First-principles data

Compound & Symmetry & System & Theory & Remark & Result \\
\hline
Ru & P63/mmc & Te on Ru's site at the coherent twin boundary on (10-12) & RPBE on r2SCAN geometries & not checked against measurements; the reference site may not be converged & segregation energy (on the tighter site in the fault plane, negative if bound) -0.464 eV \\
SiC & P6$_{3}$mc, #186 & As substituting for Si at the (0001) triple Shockley-type stacking fault, (5,3) in Zhdanov notation,, 4H polytype, Zhdanov numbers counted towards the Si face, charge +1 & HSE06 on r2SCAN geometries (VASP) & not checked against measurements; uncertain by about 0.01 eV from the potential step across the fault & segregation energy (on the site nearest the fault plane, negative if bound, from the bulk's cubic site, from the side of the polar fault on which the guest's energy is lower) 0.155 eV; segregation energy (on the lowest site near the fault, negative if bound, from the bulk's cubic site, from the side of the polar fault on which the guest's energy is lower) 0.085 eV \\